DFT results

Crystal, Space group, Case, Functional, Remark, Result
α-cristobalite SiO2(101) slab bearing 4.9 single silanols (≡Si-OH) per square nanometer of surface, -, "band of the Si-Cl stretch of Cl bonded to Si (one mode per cell) at the reacting site after the step O-SiMe3* + SiH2Cl2 → O-SiH2Cl* + SiMe3Cl (earlier: SiMe3(NMe2) binds at O-H and loses NMe2 as HNMe2), simulation cell of 1.6 nm²", r2SCAN+rVV10, such values missed their lab check in r2SCAN+rVV10; the product may have lower forms, harmonic normal-mode frequency 525 cm^-1; ω_harm (D in place of H) 514 cm^-1
orthorhombic hafnia, Pca21, "Ti–H complex (Ti_Hf–H_i), charge +2, C1 symmetry, local vibrational mode: the 3rd highest of 3, a bend or wag of H across its bond to O", r2SCAN meta-GGA, may lie within the host's longitudinal optical band, mode frequency (harmonic) 798 cm^-1